First-principles data

| compound | system | method | remark | reaction threshold energy from thermochemistry at 0 K [eV] |
|---|---|---|---|---|
| the gas-phase dissociative electron attachment e⁻ + FeBr(CO)3 → Fe(CO)3⁻ + Br | - | CCSD(T)//ωB97X-D3(BJ) | not checked against measurements; some of this molecule's thresholds have a large triples correction; a ground state's spin is unsure; spin-contaminated | 1.36 |
| gas-phase dissociative ionization e⁻ + Sc(NH2)(NEtMe)2 → Sc(NEtMe)2⁺ (rearranged) + NH2 + 2 e⁻ | - | ωB97M-V//ωB97X-D3(BJ) | not checked against measurements | 9.18 |
| gas-phase ion-pair formation e⁻ + CoCp(CO)(OH2) → CoCp(OH2)⁻ (rearranged) + CO⁺ + e⁻ | - | ωB97M-V//ωB97X-D3(BJ) | not checked against measurements; a ground state's spin is unsure | 14.10 |
| gas-phase dissociative electron attachment e⁻ + MgCp(vinyl) → MgCp + C2H3⁻ | - | PBE0-D3(BJ)//ωB97X-D3(BJ) | not checked against measurements | 2.40 |
| Ru(PF$_{3}$)$_{4}$⁺ + PF$_{3}$ + 2e⁻ channel in electron ionization of gas-phase Ru(PF$_{3}$)$_{5}$ | - | PBE0-D3(BJ)//ωB97X-D3(BJ) | not checked against measurements | 9.36 |
| the gas-phase ion-pair formation e⁻ + Co(acac)(C2H4) → Co(acac)⁻ + C2H4⁺ + e⁻ | acac: acetylacetonato | PBE0-D3(BJ)//ωB97X-D3(BJ) | not checked against measurements | 11.53 |
| gas-phase dissociative electron attachment e⁻ + WCl4(OiPr)2 → WCl3(OiPr)2 + Cl⁻ | - | r²SCAN-D4//ωB97X-D3(BJ) | not checked against measurements | -0.64 |
| gas-phase dissociative ionization e⁻ + Mo(NtBu)(NMe2)2 → Mo(NtBu)(NMe2) + NMe2⁺ (rearranged) + 2 e⁻ | - | ωB97M-V//ωB97X-D3(BJ) | not checked against measurements; a ground state's spin is unsure | 8.87 |